Simulation summary

- monoclinic zirconia, point defect Be_Zr, charge -2, C1 symmetry, local vibrational mode: the highest of 2: DFT (r2SCAN) fractional contribution of the defect's beryllium atom to the kinetic energy of the mode 0.71, squared amplitude of the normalised mass-weighted eigenvector on one O atom at a distance of 1.53 Å from the defect Be 0.18, squared amplitude of the normalised mass-weighted eigenvector on one O atom at a distance of 1.55 Å from the defect Be 0.06
- an adlayer of OH on Al-terminated D023-ZrAl3(110), 1.47 nm² cell: optB88-vdW//rev-vdW-DF2 (remark: not checked against measurements; the surface itself rearranges) average formation energy per adsorbed species at 10.2 per square nanometre, relative to H2O and H2 in the gas phase -1.61 eV, average formation energy per adsorbed species at 12.2 per square nanometre, relative to H2O and H2 in the gas phase -1.60 eV, average formation energy per adsorbed species at 14.3 per square nanometre, relative to H2O and H2 in the gas phase -1.59 eV, average formation energy per adsorbed species at 16.3 per square nanometre, relative to H2O and H2 in the gas phase -1.57 eV
- monoclinic HfO2 [P21/c], Sr on Hf's site next to a vacancy of O, charge +1, spin 1/2, on the O site with 3 Hf at a mean 2.08 Å, about C1 symmetry, nucleus: Sr with 7 O at 2.29 to 3.08 Å, part of the defect, 2.34 Å from the atom with the most spin: hybrid DFT (HSE06) (remark: this charge is never the stable one; the isotropic part lacks core polarization) strontium-87 Fermi-contact hyperfine coupling -8.91 MHz, axial part (A∥ − A_iso)/2 of the ⁸⁷Sr hyperfine interaction -4.10 MHz
- loss of one H atom from adsorbed C2H2 to the Co/Si-terminated CoSi2(110) surface, leaving CHC* and H*: rev-vdW-DF2 (remark: not checked against measurements) energy of reaction with all species adsorbed separately 1.01 eV
- non-crystalline In-Zn oxide of metal composition In:Zn = 1:3, O atom (neighbours Zn at 1.89 Å (which has 4 O), Zn at 1.94 Å (3 O), In at 2.08 Å (5 O); 2.73 Å from the defect) at an O vacancy with one H 3.0 Å away (charge -1; as H on metal; the missing O was bonded to 1 In and 3 Zn; the metals nearest to the vacant site are Zn at 1.4 Å, Zn at 1.5 Å, In at 2.1 Å, Zn at 2.5 Å and Zn at 3.2 Å): LAK ΔSCF on r2SCAN geometries (remark: not checked against measurements; a learned potential made the glass; it may ionize in a larger cell; metals trap two of the electrons, and in HSE06 such forms are almost never as stable as charge +1; without the cell's charged background, about 0.2 eV higher per unit of positive charge) ΔBE(O 1s) relative to the O mean in the defect-free film -0.86 eV
- Ge–H bond of the Ge cluster GeH2(GeH3)–H oxidized by aqueous H2O2 in the presence of HF, +3 explicit H2O, [preassociated etchant] = 1 M, one-step oxidation: LC-ωPBE-D3(BJ)/SMD//B3LYP-D4 (remark: this method missed its lab check; the change with temperature is unreliable; B3LYP-D4 and ωB97M-V disagree, so the saddle may be misplaced; ωB97M-V's barriers for Ge and SiGe are far above those from measured etch rates) log10 of the pseudo-first-order Eyring rate constant per bond in s⁻¹ at 80 °C and 1 mol/L preassociated etchant -13.8
- In-Ga-Zn oxide (amorphous, 4:2:3 metal atomic ratio), O atom (bonded to 4 In; 3.99 Å from the defect) at an O vacancy with one H 2.2 Å away (charge -1; as H on metal; the missing O was bonded to 1 In, 1 Ga and 2 Zn; the metals nearest to the vacant site are Zn at 1.4 Å, Ga at 1.5 Å, Zn at 2.0 Å, In at 2.4 Å and Zn at 3.4 Å): DFT (r2SCAN) (remark: not checked against measurements; a learned potential made the glass; it may ionize in a larger cell; metals trap two of the electrons, and in HSE06 such forms are almost never as stable as charge +1; without the cell's charged background, about 0.2 eV higher per unit of positive charge; with the core hole its sign may differ) O 1s BE shift (initial state only) vs. mean O BE of the defect-free film -0.46 eV, initial-state O 1s core-level binding energy shift relative to the same atom in the defect-free structure 0.00 eV
- Si36F8O68 model of FSG (SiOF) containing 7 atom % F, reaction Si-F + H2S → Si-SH + HF of one molecule with one Si-F bond, at one 1.58 Å bond picked as typical, with the attacked Si bonded to F at 1.58, O at 1.60, O at 1.62 and O at 1.62 Å, and the leaving F to 1 Si, at the transition state: r2SCAN+rVV10 (remark: the glass is a bond-switching model) imaginary frequency ν‡ with the rest of the glass network frozen 694 cm-1, distance between the attacked Si and the leaving F 1.93 Å, separation between the Si under attack and the incoming molecule's S 2.26 Å, interatomic distance between the reacting molecule's S and the migrating H 1.53 Å, distance between the leaving-group fluorine and the transferring hydrogen 1.28 Å
- reaction HCl + Sn(OH)3(OSnF(OH)2) → SnFCl(OH)2 + Sn(OH)4 in aqueous solution, in pure water, 1 M undissociated molecules, continuum solvation only: r2SCAN-D4/SMD//B3LYP-D4 (remark: checked against only a few measurements) reaction Gibbs energy Δ_rG at 25 °C -58.6 kJ/mol
- GaAl7N8 [Cm], Se on N's site, an ordered alloy, on the 4b site with 3 Al + 1 Ga neighbours at a mean 1.90 Å: DFT (r2SCAN) (remark: this charge state isn't settled) minimum Se–Al interatomic distance in charge state 0 2.28 Å, Se displacement from the ideal lattice site, charge state 0 0.19 Å
- gaseous Cu(CO), name: carbonylcopper: binary-encounter-Bethe (BEB) theory on G0W0 levels//ωB97X-D3(BJ) (remark: not checked against measurements) total EI cross section (50 eV) 6.88 Å², total EI cross section (70 eV) 7.42 Å², total EI cross section (100 eV) 7.55 Å², total EI cross section (200 eV) 6.74 Å², total EI cross section (500 eV) 4.60 Å², total EI cross section (1000 eV) 3.02 Å²
- bilayer of GaSe-type GaInS2 (S-Ga-In-S from the bottom) on SnS2 sliding from AbC AbbA to AbC BccB stacking, atomic planes listed from the bottom, A/B/C for anions, layers strained to share one in-plane unit cell: rev-vdW-DF2 (remark: not checked against measurements; this method probably binds layers somewhat too strongly) interlayer binding energy (in AbC AbbA stacking) 16.47 meV/Å², sliding barrier out of AbC AbbA stacking 19.34 meV per unit cell, ΔE_slide/A out of AbC AbbA stacking 1.627 meV/Å^2, sliding barrier per unit cell out of AbC BccB stacking 15.60 meV per unit cell
- pristine ruthenium (0001) substrate, surface Ru atom (bonded to H and 9 Ru, and to C and B of the adsorbate; 0.1 Å above the adsorbate-free surface's top heavy atom; one of 3 alike) beside intact adsorbed BMe3, at a coverage of 0.99/nm²: r2SCAN+rVV10 Ru-H bond distance 1.88 Å, length of the shortest ruthenium–ruthenium bond 2.61 Å, longest Ru–Ru bond length 2.75 Å, surface–adsorbate Ru–C bond length 2.38 Å, surface–adsorbate Ru–B bond length 2.53 Å
- Cu (copper) [Fm-3m, no. 225], point defect Br_i, Br at its most stable position, relative to Br2 gas: RPBE on rescaled r2SCAN geometries (remark: not checked against measurements; the small cell strains the interstitial, raising its energy) heat of solution without zero-point correction 5.08 eV, solution energy including r2SCAN zero-point energy 5.10 eV
- one Sc atom on a free-standing h-BN sheet, one layer thick, with a 21.8° grain boundary built from 5-7 dislocation cores with N-N bonds: rev-vdW-DF2 on r2SCAN+rVV10 geometries (remark: not checked against measurements; the highest hop lies on one face, not in the crossing) penetration barrier through the sheet from the most stable site 3.64 eV
- amorphous SiOₓ with x = 1.75 (modelled as Si40O70), reaction Si-O + H2 → Si-H + H-O of one molecule with one Si-O bond, at one 1.61 Å bond picked as typical, with the attacked Si bonded to 4 O, and the leaving O to 2 Si at an angle of 123° to the bond: r2SCAN+rVV10 (remark: this method missed its lab check on reaction energies; the glass is a bond-switching model) reaction energy relative to the gas-phase molecule and the pristine glass (negative = exothermic) 1.96 eV
- [TiCl(OH)(H2O)4]+ in water, octahedrally coordinated, doublet spin state: ωB97M-V/SMD//B3LYP-D4 with no outer waters Wiberg bond order of the Ti–Cl bond 0.60, Wiberg index for the titanium–hydroxide bond 1.00, smallest Wiberg bond order among the Ti–OH2 bonds 0.25, Ti–H₂O Wiberg bond order (highest value) 0.34
- In-Ga-Zn oxide (amorphous, 3:1:1 metal atomic ratio), Ga atom (neighbours O at 1.84, 1.85 and 1.92 Å; nearest metal In at 2.98 Å; 1.63 Å from the defect) with the most spin in its sphere at an O vacancy with one H 2.9 Å away (charge 0; as H on metal; the missing O was bonded to 2 In, 1 Ga and 1 Zn; the metals nearest to the vacant site are Ga at 1.6 Å, In at 2.2 Å, In at 2.3 Å, Zn at 2.4 Å and Ga at 3.2 Å): DFT (r2SCAN) (remark: a learned potential made the glass; the structure isn't a minimum in HSE06; it may ionize in a larger cell; this form is never the stable one in HSE06) s-like net spin within the atom's PAW radius 0.128 electrons, n_p↑ − n_p↓ within the atomic PAW sphere 0.115 electrons, spin-up minus spin-down d occupation in the atom's PAW sphere 0.001 electrons
- gaseous Co(NO), name: nitrosylcobalt: CCSD(T)//ωB97X-D3(BJ) (remark: not checked against measurements; a ground state's spin is unsure; lacks the spin-orbit correction) electron affinity at the fixed neutral geometry 1.31 eV
- clean Si(111)(2×2) with adatoms, band of the symmetric Si-H stretch of SiH3 bonded to Si (one mode per cell) at the reacting site after the step SiH4(g) → SiH3* + H* (at an adatom and the nearest rest atom (bare Si and bare Si)), computational cell 1.5 nm² in area: r2SCAN+rVV10 (remark: not checked against measurements; the product may have lower forms) out-of-plane IR intensity per cell 19 km/mol
- CdTe (cadmium telluride), point defect Pb_Cd, charge 0, atom: Cd with 4 Te at 2.83 to 2.84 Å, 4.7 Å from the defect: r2SCAN ΔSCF (remark: such values missed their lab check, which had only other elements) Cd 3d BE shift vs. pristine crystal -0.01 eV, initial-state contribution to the Cd 3d core-level shift relative to the perfect crystal 0.01 eV, final-state contribution to the Cd 3d core-level shift relative to the perfect crystal -0.02 eV
- MoSi2 [P6222], C40 structure, in shear on (11-21) along [1-100], other stresses relaxed: DFT-PBEsol (remark: treated as a metal, though r2SCAN gives it a small gap) shear stress (true) at 1.4% applied shear strain 2.44 GPa, shear stress (true) at 3.5% applied shear strain 6.06 GPa, shear stress (true) at 7% applied shear strain 11.7 GPa, shear stress (true) at 10.5% applied shear strain 16.6 GPa, shear stress (true) at 14% applied shear strain 20.4 GPa, shear stress (true) at 17.5% applied shear strain 22.9 GPa
- Al4Sb3As [P-43m, no. 215], point defect Sn_As, ordered alloy: hybrid DFT (HSE06) (remark: unreliable, as a larger cell changes the relaxation energy greatly; not checked against measurements) E_rel (e⁻ capture at q = 0) 0.18 eV, mean phonon energy E_ph for capture of an electron by the 0 charge state 32 meV
- gas-phase oxidative addition NbHCp2 + HI → NbH2Cp2I: PBE0-D3(BJ) on a saddle from the learned potential OrbMol-v2 (remark: not checked against measurements; DFT didn't confirm this saddle) electronic energy of the transition state with respect to the separated reactants, triplet pathway 103.2 kJ/mol
- non-crystalline In-Ga oxide of metal composition In:Ga = 2:1, Ga atom (bonded to 5 O; 3.68 Å from the defect) at an O vacancy holding two H (charge 0; as two H on metals; the missing O was bonded to 2 In and 2 Ga; nearest metals Ga at 2.0 Å, Ga at 2.0 Å, In at 2.6 Å, In at 2.6 Å and Ga at 3.5 Å): LAK on r2SCAN geometries (remark: such values missed their lab check; a learned potential made the glass) nuclear quadrupole coupling constant C_Q of ⁷¹Ga 26.2 MHz
- initially clean ZrN(100) after adsorption of 1.2 I atoms per nm², reaction HI(g) → I(surface) + 1/2 H2(g), periodic surface cell, 0.84 nm² in area: rev-vdW-DF2//r2SCAN+rVV10 (remark: not checked against measurements) mean energy change of the reaction on going from zero to this coverage -2.43 eV
- non-crystalline Ga-Zn oxide of metal composition Ga:Zn = 5:1, Ga atom (with a share of the trapped electrons; neighbours O at 1.87, 1.90 and 1.91 Å; nearest metal Ga at 2.65 Å; 1.56 Å from the defect) at an O vacancy (charge 0; the missing O was bonded to 3 Ga; nearest metals Ga at 1.5 Å, Ga at 1.6 Å, Ga at 2.2 Å, Ga at 3.1 Å and Zn at 3.5 Å): DFT (r2SCAN) (remark: not checked against measurements; a learned potential made the glass; with the core hole its sign may differ) Ga 1s BE shift (initial state only) vs. mean Ga BE of the defect-free film -0.54 eV, initial-state Ga 1s core-level binding energy shift relative to the same atom in the defect-free structure -0.10 eV
- pristine Mo(110) slab, band of the bend of CH bonded to two C and two Mo (mixed with the C-C stretch of CH bonded to two C and two Mo; C-C stretch of CH bonded to two C and Mo; the 5th highest in wavenumber of 7 such; one mode per cell) at the reacting site before the step C5H5* → C5H4* + H* (earlier: Cp is adsorbed alone), computational cell 1.1 nm² in area: DFT-PBEsol (remark: not checked against measurements) out-of-plane IR intensity per cell 3.1 km/mol
- (2×1)-reconstructed Si0.5Ge0.5(100) surface with each dimer atom terminated by one hydrogen atom, etch step (*Ge)(*Si)(*SiH)Ge(OH) + H2O(g) → (*Ge)(*Si)Ge(OH)2 + *SiH2 (H2O breaking the Ge-Si dimer bond), initial Ge coordination: O 1.81, Si 2.40, Si 2.48, Ge 2.45 Å, 2.48 Å bond broken, cell area 1.22 nm²: HSE06-D3(BJ)//r2SCAN+rVV10 (remark: its k-points omit Γ, so the gap may be too wide; one random arrangement of the alloy) calculated gap between the highest occupied and lowest unoccupied levels of the thin slab before reaction, including surface states 2.04 eV, slab HOMO energy vs. vacuum before the reaction step -5.27 eV, lowest unoccupied orbital energy of the initial slab on the absolute vacuum scale -3.23 eV, calculated electronic band gap of the thin slab in the transition structure, with surface states included 2.05 eV, calculated E_gap (thin slab, incl. surface states, products adsorbed) 2.12 eV
- bilayer of GaSe-type In2SeTe (Se-In-In-Te from the bottom) on GaSe-type In2SeTe (Te-In-In-Se from the bottom) in AbbA AbbA stacking, sites labeled bottom to top, uppercase for anions and lowercase for cations: DFT (LDA) (remark: not checked against measurements) sliding energy measured from the AbbA BccB registry 104.33 meV per unit cell, vertical separation between the closest atomic planes of neighboring layers 3.733 Å
- bare bixbyite In2O3(111), etch step *OH + *OH → *O + H2O(g) (H2O forming from OH and a neighbouring OH; once the site has reacted with 2 HBr), 1.78 nm² cell: RPBE//r2SCAN+rVV10 (remark: not checked against measurements; the initial surface may have a lower form; the product is barely a minimum) transition-state energy relative to the adsorbed products 0.04 eV
- the reaction CH3* → CH2* + H* on Si-terminated NiSi2(111) precovered with 15.6 Si per nm², 1.15 nm² cell: rev-vdW-DF2 (remark: the barrier may be too high, as the path starts above the reactants' lowest state; the surface itself rearranges) length of the breaking C-H bond in the transition state 1.89 Å, magnitude of the imaginary frequency at the transition state in the rigid-slab approximation 781 cm-1, Q_ads^TS (Bader, net) -1.28 e, E_ZPE(TS) − E_ZPE(IS) -0.20 eV